interstitial O near the interface of amorphous Al2O3 on amorphous InGaZnO4, 0.5 Å into the amorphous InGaZnO4 from interface 2, bonded to 1 O + 1 Zn at charge +2, bonded to 1 Al + 2 In + 1 Zn at charge -2; DFT-HSE06 (remark: one site in one model; a metastable level; the glass itself may hold the carrier; not converged with the cell's size; its depth differs with its charge; this method missed its lab check); transition level above valence band of amorphous InGaZnO4 (0/-1): 1.94 eV; transition level below conduction band of amorphous InGaZnO4 (0/-1): 0.69 eV; transition level above valence band of amorphous Al2O3 (0/-1): 1.81 eV; transition level below conduction band of amorphous Al2O3 (0/-1): 3.63 eV
defect complex of N_O and F near the interface of amorphous SiO2 on amorphous InGaZnO4, z = 1.3 Å into amorphous InGaZnO4, with z = 0 at interface 1; TASK (remark: one site in one model; a metastable level in HSE06; includes a wider rearrangement of the stack; an unsure charge correction; its depth differs with its charge; the same calculation in HSE06 missed its lab check); transition level above valence band of amorphous InGaZnO4 (+6/+5): 1.26 eV; transition level above valence band of amorphous InGaZnO4 (+4/+3): 1.32 eV
interstitial O atom in the vicinity of the a-HfO2/a-InGaZnO4 interface, site 0.8 Å deep on the a-HfO2 side of interface 2, coordination 1 Hf + 1 In + 1 O for q = 0, 3 Hf + 1 In for q = -2; DFT-r2SCAN (remark: one site in one model; a metastable level in HSE06; not converged with the cell's size; the same calculation in HSE06 missed its lab check); transition level above valence band of amorphous InGaZnO4 (-1/-2): 1.23 eV